Calculated properties

Q: What does r2SCAN+U give for brownmillerite Ca2MnGaO5 (Pnma, orthorhombic)?
A: The modulus of rigidity (G) is 55.3 GPa, the elastic modulus is 146 GPa, the Poisson coefficient is 0.32, the mass density is 4.28 g/cm³, the B is 137 GPa and the universal anisotropy index A^U is 0.70.

Task: estimate the r2SCAN result for CrPd4 (I4/m, tetragonal).
Answer: log-log slope of magnetic moment versus volume 0.63 and B 170 GPa

Task: estimate the r2SCAN+rVV10 result for Pd2AuBr6 (C2/m).
Answer: energy offset ΔE to the next same-spin valence band 0.54 eV

Task: estimate the r2SCAN result for Ta4Co4Si7 (I4/mmm).
Answer: N(E_F) 0.43 per eV per atom

Q: What does r2SCAN give for Cs2IrH4F10 (P2_1/c, monoclinic)?
A: The magnetisation μ_0M is 0.046 T.

Q: What does r2SCAN give for Mg2CdZnS4 (I-42m, tetragonal)?
A: The linear pressure coefficient of E_g is 61.0 meV/GPa, the calculated volume deformation potential of the band gap a_V is -3.91 eV, the calculated V(∂E_g^dir/∂V) is -3.91 eV and the B is 64.1 GPa.

Q: What does r2SCAN give for Ce2Zn17 (R-3m, rhombohedral)?
A: The calculated energy gap is 0.0 eV.
Experiment gives Ce2Zn17 (R-3m) a band gap of 0 eV (a metal, no gap).

Q: What does r2SCAN+U give for VP2O7 (P2_1/c, monoclinic)?
A: The effective DOS N_v (T = 300 K) is 1.9e+20 cm^-3, the energy offset ΔE to the next same-spin valence band is 0.01 eV and the magnitude of the VBM offset between spin channels is 1.13 eV.

Q: What does r2SCAN give for Zr2Mo3Ge4 (P21/c)?
A: The principal component of the electric field gradient at the zirconium site is -1.72 ×10²¹ V/m², the η_Q(Zr) is 0.33, the Zr quadrupolar coupling magnitude is 7.32 MHz and the highest nuclear quadrupole resonance frequency of zirconium is 2.15 MHz.

Q: What does r2SCAN give for HfPd4Zn2Ga (P4/mmm)?
A: The mean atoms-in-molecules (AIM) charge on Hf is 1.80 e, the mean atoms-in-molecules (AIM) charge on Pd is -0.75 e, the mean atoms-in-molecules (AIM) charge on Zn is 0.33 e and the mean atoms-in-molecules (AIM) charge on Ga is 0.56 e.

Q: What does r2SCAN give for Pd2PtAg5 (Immm, orthorhombic)?
A: The ⟨V_Bader⟩(Pd) is 16.3 Å^3, the ⟨V_Bader⟩(Pt) is 19.5 Å^3 and the ⟨V_Bader⟩(Ag) is 16.0 Å^3.

Q: What does r2SCAN give for Rb3Ag2CaF9 (P-3m1, trigonal)?
A: The Ag–F nearest-neighbor distance is 2.18 Å, the Ca–F nearest-neighbor distance is 2.21 Å and the Rb–F nearest-neighbor distance is 3.08 Å.

Q: What does r2SCAN give for Zr4GaN2 (Cmcm, orthorhombic)?
A: The ⟨V_Bader⟩(Zr) is 14.8 Å^3, the ⟨V_Bader⟩(Ga) is 24.1 Å^3 and the ⟨V_Bader⟩(N) is 13.0 Å^3.

Q: What does r2SCAN give for Sc2ZrCu (P4/mmm, tetragonal)?
A: The electron occupation of the 3d subshell per scandium atom is 1.9, the occupied Sc 3d band center relative to the Fermi level is -1.36 eV, the electron occupation of the 4d subshell per zirconium atom is 3.3, the occupied Zr 4d band center relative to the Fermi level is -0.98 eV, the electron occupation of the 3d subshell per copper atom is 9.7 and the occupied Cu 3d band center relative to the Fermi level is -3.28 eV.

Q: What does r2SCAN+rVV10 give for TlAs4O6Br (P6/mmm, hexagonal)?
A: The V/N is 18 A^3/atom.

Q: What does HSE06 give for In3Te3I (Pnma, orthorhombic)?
A: The calculated E_g (direct) is 2.01 eV, the calculated band gap with SOC is 1.83 eV and the calculated min. direct gap (incl. SOC) is 1.92 eV.